Calculated properties

formula, symmetry, method, volume per atom [Å³/atom]
trigonal Al3N2P, P3m1, DFT-PBEsol, 13.2